crystal, case, theory, remark, "C–F distance in the transition state, breaking bond [angstrom]", TS imaginary mode frequency with a frozen slab (absolute value) [cm^-1], net Bader charge of the adsorbate at the transition state [e], ZPVE correction to the forward barrier height [eV]
*CH3F → *CH3 + *F over Rh(100), -, rev-vdW-DF2, "a lower path, on which other bonds change too, may exist", 1.93, 501, -0.28, -0.12
CF3C(O)O* → CF2C(O)O* + F* on Ir(111) precovered with 5.8 O/nm², simulation cell of 1.03 nm² in the surface plane, rev-vdW-DF2, -, 2.06, 271, -0.78, -0.09